First-principles data

Mg6Ir2Rh, (0001) surface slab, ~8 Å thick, indexed on the ordered crystal's axes, outermost Mg replaced by In by HISS → theoretical band gap E_g 0.00 eV
hexagonal Ti4Ir3 in P63/m, (10-10) face, thickness t = 12.9 Å by DFT (r2SCAN) → surface energy σ 2.44 J m-2
rhombohedral indium oxide in R-3 by DFT (r2SCAN) → theoretical band gap E_g 1.81 eV [measured: In2O3 (cubic, Ia-3): band gap 2.8 eV (direct)]
InBi2Te4 in R-3m by SCAN+rVV10 → N(E) within ~0.2 eV of E_F 0.474 states/eV per atom